DFT results

r2SCAN gives LiAlW2O8 in P-3m1 a computed band gap of 4.9 eV.
PET-OMat-S (machine-learned potential) predicts that AgIrRh4Ni2Al8 in Imm2 has an isotropic shear modulus μ (Hill approximation) of 42.59 GPa, a Young's modulus E in the Hill approximation of 117.8 GPa, a νH of 0.383, a polycrystalline longitudinal sound velocity of 5.313 km/s, a shear sound speed (polycrystalline) of 2.310 km/s and a Debye temperature from elastic wave velocities of 325.5 K.
PBEsol+SOC gives NbWSe4 in Pm an average DOS within approximately ±0.2 eV of the Fermi level of 0.499 states/eV per atom.
HSEsol gives Mo2WGe2 in P4/mbm (on the lattice of Ti2WGe2) an average DOS within approximately ±0.2 eV of the Fermi level of 0.502 states/eV per atom.